First-principles data

Compound	Space group	Method	Remark	Energy difference ΔE with respect to the Pna21 ordered configuration [meV per atom]
zinc tin nitride (ZnSnN2)	Pmc21	SevenNet-l3i5 (machine-learned potential)	-	1.457
lithium gallium sulfide (LiGaS2)	Pca21	PBE	doubtful: it includes the strain energy of another functional's geometry	86.52
Al1 Cs1 O4 Si1	P1	PBEsol	-	54.48